crystal; space group; functional; density of states N(E) averaged over approximately EF ± 0.2 eV [states/eV per atom]
RuPt2AgAl4; No. 47; LDA; 0.317